DD-RSH-CAM run on zinc-blende GaSb in F-43m, interstitial As finished: minimum As–Ga interatomic distance in charge state +1 = 2.34 Å, minimum As–Ga interatomic distance in charge state 0 = 2.38 Å, minimum As–Ga interatomic distance in charge state -1 = 2.33 Å